Simulation summary

antifluorite-type Na2O(110)–Cu(001) interface by r2SCAN+rVV10 (remark: this method failed a lab check: a work of adhesion's change between two substrates) => W_sep 1.08 J/m2, work of adhesion (limited to the metal's work of cohesion) 1.08 J/m2, Young–Dupré contact angle 118 degrees
ErZn12 on AlGaN2(10-10) by DFT (r2SCAN) => interface energy per unit area 1.19 J/m2
substitutional Ga on the Si site at the C54-TiSi2(111)/Si(001) interface, sheet concentration of 1.12×10¹⁴ atoms/cm² by DFT (r2SCAN) (remark: an idealized interface; this method failed its lab check) => n-SBH shift relative to the undoped interface 0.01 eV
c-BN(110) covered by Ag2F(01-11) by r2SCAN+rVV10 => minimum atom–atom distance between film and substrate 1.44 Å, dipole potential step across the interface -0.10 eV
ZnS0.5625Se0.125Te0.3125/AlAs0.9375P0.0625 on GaAs(110) by HSE06 with spin–orbit coupling (remark: this method failed a lab check: barrier for electrons) => conduction band offset (second layer relative to the first layer) 0.078 eV
a-Ti0.7Ca0.3O1.7/Si3Ge by r2SCAN with hybrid band edges (remark: a learned potential made the glass; this method failed its lab check) => electron tunneling barrier 1.00 eV, hole tunneling barrier 3.19 eV
ReB2 on AlN(0001) by r2SCAN with HSE06 band edges (remark: this method failed its lab check) => n-type barrier height 1.51 eV, p-type barrier height 4.10 eV
film of V3Si(110) on ZnSe(110) by r2SCAN+rVV10 with HSE06 band edges (remark: this method failed a lab check: a barrier's change between two metals on one substrate) => n-type barrier height 0.48 eV, p-type barrier height 1.86 eV